Calculated properties

Crystal & Case & Method & Remark & Mean length of the bonds involved in the stretch [Å] \\
\hline
otherwise H-covered Si(001)-2×1 & band of the Ge-Cl stretch of Cl bonded to Ge (one mode per cell) at the reacting site after the step SiH2Cl2(g) → SiH2Cl* + Cl* (at neighbouring atoms of two dimers in one row (bare Ge and bare Ge)), 2.4 nm² cell & rev-vdW-DF2 & the product may have lower forms & 2.209 \\
(101)-oriented alpha-cristobalite SiO$_{2}$ with 4.9 Q3 Si-OH surface sites per nm² & band of the C-H stretch of CH bonded to two C (5 modes per cell) at the reacting site after the step O-H* + SiPh(OMe)3 → O-SiPh(OMe)2* + MeOH, 1.6 nm² cell & rev-vdW-DF2 & the product may have lower forms & 1.094 \\